DFT results

## ScInSiGeO7 (P1)
r²SCAN+D3(BJ)-ATM results
me*: 0.45 mₑ

## K2AgSbBr6 (Fm-3m)
rVV10 results
me*: 0.26 mₑ

## InGa3Al3P7 (Cm)
DFT-PBEsol results
remark: doubtful
me*: 0.36 mₑ

## ordered Mg0.8Zn0.2O (Immm)
PBE+D3 results
me*: 0.33 mₑ

## Mg2SiGeO6 (Cm), +2.25% shear strain between [010] and [100]
DFT (LDA) results
me*: 0.37 mₑ

## ordered W0.75Mo0.25S2 (Imm2), -3% (010) biaxial strain
GFN1-xTB (tight binding) results
remark: doubtful
me*: 0.90 mₑ

## ordered K0.5Na0.5H2N (Pm), under an applied pressure of 4.5 GPa
PW91 results
me*: 0.41 mₑ

## HfSiO4 (Cmmm), under an applied pressure of 5 GPa
DFT-PBEsol results
me*: 0.53 mₑ

## Al12As9SbP2 (Pm), +2.4% biaxial strain in the (010) plane, other dimensions held
DFT-PBE results
me*: 0.12 mₑ

## Hf3ZrO8 (P-42m), -3% uniaxial strain along [001], other dimensions held
DFT-PBEsol results
me*: 0.76 mₑ

## MgSnGe2O7 (C2)
DFT-r2SCAN results
me*: 0.32 mₑ

## Pb2TiSnO6 (P4mm)
WC results
me*: 0.77 mₑ